First-principles data

[PBEsol] CoPtBr4, 2D form: net magnetic moment μ = 0.5 μB/atom
[PBE+D3] RbBi (#123): near-Fermi-level density of states (DOS, window half-width ≈ 0.2 eV) = 0.410 states/eV per atom, Fermi velocity averaged over the Fermi surface = 9.363 10⁵ m/s
[PBEsol] FeMn2Pt (#47) (remark: not the ground state; doubtful): theoretical density = 12.84 g/cm^3, average distance from each atom to its closest neighbor = 2.407 Å, unit-cell parameter a = 2.563 Å, unit cell dimension b = 3.540 Å, unit-cell parameter c = 5.143 Å, average Mn-site bond length (12 nearest neighbors) = 2.548 Å
[r2SCAN] SnSiGe2 (#156): atomic volume = 25 Å^3/atom
[r2SCAN] Nb2WVO8 (#35), (001) in-plane biaxial strain of -1.5%: unit-cell parameter a = 6.617 Å, unit cell dimension b = 6.745 Å, unit-cell parameter c = 5.957 Å, theoretical density = 6.852 g/cm^3, average distance from each atom to its closest neighbor = 1.951 Å, shortest W–neighbor distance in the first coordination shell = 1.933 Å
[PBEsol] MnTi2O4 (#227): net magnetic moment μ = 0.5 μB/atom
[PBE] yttrium orthoscandate (#161) (remark: doubtful: it includes the strain energy of another functional's geometry): heat of formation = -3.5 eV atom⁻¹
[PBE] Ag3Zn3Pb2 (Pmm2), on the lattice of Ag3Zn3Sn2: near-Fermi-level density of states (DOS, window half-width ≈ 0.2 eV) = 0.321 states/eV per atom
[revPBE] P2FeGaO6 (#160): maximum site-projected spin moment = 3.938 Bohr magnetons
[r2SCAN] lead metaantimonate (#166), at a pressure of 3 GPa: harmonic average of the effective mass of holes over crystal directions = 3.920 m_e
[PBEsol] MoZrN2 (#58): calculated bandgap energy = 0.0 eV
[PET-OMat-S+D3(BJ) (machine-learned potential)] HgZn3S3Se (P3m1): heat of formation = -0.6 eV atom⁻¹
[PBEsol] InScO3 (#148), same cell size and shape as InGaO3 (remark: without LO-TO splitting): highest-frequency Γ mode without LO–TO splitting = 699 cm-1
[r2SCAN] Pd3Au3Sn2 (Pmm2), at 4 GPa: atomic volume = 17 Å^3/atom
[r2SCAN] Pb3NbZr2O9 (Cmmm), at 12 GPa: unit-cell parameter a = 5.741 Å, unit cell dimension b = 17.16 Å, unit-cell parameter c = 4.040 Å, theoretical density = 8.687 g/cm^3, average distance from each atom to its closest neighbor = 2.158 Å, average Nb-site bond length (6 nearest neighbors) = 1.985 Å
[PBE] BiSbSTe2, 2D form, in-plane ε_xx = ε_yy = -0.5%: average distance from each atom to its closest neighbor = 2.970 Å, z_max − z_min of the atomic positions = 7.065 Å, shortest Bi–neighbor distance in the first coordination shell = 2.978 Å, distance from Bi to its farthest first-shell neighbor = 3.061 Å